## Zn2Ti3O (P4132), Cu_Zn, 1/8 substitution
HISS results
average DOS within approximately ±0.4 eV of the Fermi level: 0.608 states/eV per atom

## Sr4PSbI2 (P2/m)
TM results
mean atomic volume: 36.4 Å^3/atom

## Mo3NbAs6 (Cm), B_i×, calculated in a cell of 30 atoms
DFT (r2SCAN) results
average DOS within approximately ±0.4 eV of the Fermi level: 0.397 states/eV per atom

## InScN2 (P4mm), V_In× (site 2 of 3), pure-element reservoirs, 48-atom supercell
r2SCAN+rVV10 results
remark: doubtful: it includes the strain energy of another functional's geometry
formation energy: 5.16 eV

## MnCrV4 (P4/mmm), Vac_V× (next to 1 Cr, 4 Mn and 9 V), pure-element reservoirs, 24-atom supercell
MACE-MPA-0 (machine-learned potential) results
formation energy: 3.18 eV

## PdPtTe3S (P3m1), 2D sheet, 2-layer slab
r2SCAN+D3(BJ) results
cleaving energy: 0.89 J/m^2

## Sn2Zn2P3Sb (C2)
evGW0@PBEsol results
calculated maximum bandgap in the neighbourhood of the Fermi energy: 0.780 eV
calculated energy of the lowest unoccupied state relative to the highest occupied state: 0.780 eV

## NiNaO6I (P312), I_i×, calculated in a cell of 27 atoms
DFT (r2SCAN) results
maximum host-atom displacement: 2.794 angstrom

## GaIn2Ag9 (P4/mmm)
DFT (r2SCAN) results
unit cell dimension a: 4.147 angstrom
c: 12.48 angstrom

## ZnHg5S6 (P3m1), Hg_i×, pure-element reservoirs, 36-atom supercell
AM05 results
remark: doubtful: it includes the strain energy of another functional's geometry
formation energy: 1.35 eV

## Rh3TiZr2 (Immm)
hybrid DFT (HSE06) results
average DOS within approximately ±0.2 eV of the Fermi level: 0.347 states/eV per atom

## Sn2TiSe6 (C2/m), 2D sheet, 1L
r2SCAN+D3(BJ) results
E_vac − E_CBM: 5.69 eV

## Pb3Li8 (C2/m), (110) surface plane, d_slab = 4.0 Å
DFT-PBEsol results
surface energy per unit area: 0.62 J/m^2

## Cu2Ni3Ru2 (R3m), (11-20) surface plane, d_slab = 6.4 Å
DFT-PBEsol results
mean nearest-neighbour distance: 2.404 angstrom
slab thickness d between the centres of the outermost atoms: 5.098 angstrom
shortest interatomic contact: 2.308 angstrom

## Ag2SrGeSi (I4mm), (100) surface plane, d_slab = 8.7 Å
DFT (r2SCAN) results
surface energy per unit area: 1.00 J/m^2

## Ag2H2OFI (P21), Cl_F, 1/4 substitution
GW (G₀W₀@r2SCAN) results
calculated maximum bandgap in the neighbourhood of the Fermi energy: 2.885 eV
calculated energy of the lowest unoccupied state relative to the highest occupied state: 2.885 eV

## InZnPS (R3m), (11-20) surface plane, d_slab = 4.0 Å
hybrid DFT (HSE06) results
mean nearest-neighbour distance: 2.337 angstrom
slab thickness d between the centres of the outermost atoms: 2.752 angstrom
shortest interatomic contact: 2.284 angstrom

## Ta3Ti3Ge4 (Amm2)
OFR2 results
remark: doubtful: it includes the strain energy of another functional's geometry
formation energy from the elements: -0.56 eV per atom

## CdAlAsSe (R3m), (11-20) surface, 6.2 Å film
hybrid DFT (HSE06) results
calculated minimum direct band gap: 1.808 eV

## AlGaBN3 (Cmc21), Al_Ga×, calculated in a cell of 24 atoms
DFT (r2SCAN) results
mean radial displacement of the defect's first coordination shell (positive outward): -0.044 angstrom
maximum host-atom displacement: 0.055 angstrom

## Ga4InPN3Sb (Cm)
DFT-PBEsol results
remark: doubtful: the cell and its end members may not have kept one structure
ΔE_mix vs. Imm2 InGa4P4Sb and Imm2 InGa4N4Sb: 83.22 meV per atom

## CdAt2 (P-3m1), sheet, 3 layers
DFT-PBEsol results
E_vac − E_CBM: 4.25 eV

## 1T-TiTe2 (P-3m1), Sc_Ti, 1/9 substitution
vdW-DF-cx results
remark: doubtful: it includes the strain energy of another functional's geometry
ΔE_sub: -0.89 eV

## Mo4NbSSe9 (Cm), 2D sheet, 2-layer slab
HSE12s results
average DOS within approximately ±0.2 eV of the Fermi level: 0.289 states/eV per atom

## Hf4S5Te3 (Pm), Se_Te (site 3 of 3), 1/6 substitution
rVV10 results
remark: doubtful
average DOS within approximately ±0.4 eV of the Fermi level: 0.155 states/eV per atom

## Mo3Zr2Si4 (P21/c), (010) surface plane, d_slab = 10.1 Å
DFT (r2SCAN) results
calculated band-gap energy: 0.00 eV

## AlSe (Cm)
MACE-MPA-0+D3(BJ) (machine-learned potential) results
mean atomic volume: 24.5 Å^3/atom

## MnS2O6F2 (P-3), Mn_S×, calculated in a cell of 33 atoms
GAM results
total magnetic moment per cell: 16 μB
max. atomic spin moment m_s: 4.412 μB

## Sn4TiSe10 (C2/m)
rVV10 results
average DOS within approximately ±0.4 eV of the Fermi level: 0.331 states/eV per atom
arithmetic mean of the Voigt and Reuss shear moduli: 15.48 GPa
polycrystalline Young's modulus (Hill): 40.62 GPa
Poisson's ratio (Hill): 0.312

## Pt3SrSi2 (P6/mmm), Sn_Si, 1/12 substitution
hybrid DFT (HSE06) results
average DOS within approximately ±0.4 eV of the Fermi level: 0.398 states/eV per atom

## CaPd2InGa, (100) film, about 9 Å thick (on the ordered crystal's own axes), with Al for the outermost Ga
N12 results
average DOS within approximately ±0.2 eV of the Fermi level: 0.515 states/eV per atom

## Al3Ru2 (I4/mmm), Pt_Al (next to 6 Al and 8 Ru), 3.7% Pt doping
mBEEF results
average DOS within approximately ±0.4 eV of the Fermi level: 0.268 states/eV per atom